- orthorhombic V3B4 (001) in Immm, orthorhombic: r2SCAN meta-GGA electron work function 3.93 eV
- tetragonal YAgTe2 in P-42_1m, tetragonal: r2SCAN meta-GGA G 22 GPa, elastic modulus 57 GPa
- monoclinic Tb(SH)S in P2_1/m, monoclinic: r2SCAN meta-GGA G 16 GPa, elastic modulus 45 GPa
- hexagonal Mn5Ge3 in P6_3/mcm, hexagonal: r2SCAN meta-GGA G 61 GPa, elastic modulus 153 GPa
- tetragonal AgCuAl2Te4 in I-4, tetragonal: HSE06 hybrid DFT theoretical smallest direct gap 2.08 eV, theoretical band gap with SOC 1.86 eV
- tetragonal Ac4GeSe3 in I4/mmm, tetragonal: G0W0@r²SCAN τe at 2 eV (G₀W₀) 5.8 fs, inelastic mean free path of electrons at 2 eV from one-shot GW 3.5 nm, inelastic mean free path of electrons at 5 eV from one-shot GW 0.6 nm, τh at 2 eV (G₀W₀) 5.3 fs, hole IMFP at 2 eV (G0W0) 1.93 nm
- trigonal Ta3C2 in P-3m1, trigonal: r²SCAN, intrinsic part, bands filled at 300 K SHC for spin along the spin-current direction (r2SCAN) 37 ħ/e S/cm, spin-Hall conductivity (SHC) at the r²SCAN level -649 ħ/e S/cm
- ScHf3N4 in Cmmm: r2SCAN meta-GGA minimum plasma energy over polarizations 7.32 eV, intermediate principal plasma energy normalized to the largest 0.94, solar absorptivity of a planar surface 13 %, luminous transmittance in daylight (10 nm film) 75 %, Q_LSP (−ε′/ε″) at 633 nm 10.15, optical reflectance for 633 nm light 95 %
- trigonal tin ditelluride (0001) in P-3m1, trigonal: r²SCAN+rVV10 surface energy σ 0.16 J m-2
- triclinic Tl2GeSe3 in P-1, triclinic: perturbation theory (r²SCAN) high-frequency dielectric constant ε∞ used in the AMSET calculation 8.5
- orthorhombic YZr in Pbcm, orthorhombic: r2SCAN meta-GGA theoretical density 5.25 g/cm³, signed distance to the hull of all other phases (positive above) 64 meV atom⁻¹, cohesive energy Ec 4.84 eV per atom, density of states at the Fermi level 0.89 per eV per atom
- monoclinic Cu2HgSiSeS3 in Cm, monoclinic: HSE06 hybrid DFT theoretical smallest direct gap 1.46 eV, theoretical band gap with SOC 1.46 eV, theoretical density 5.43 g/cm³, signed distance to the hull of all other phases (positive above) 19 meV atom⁻¹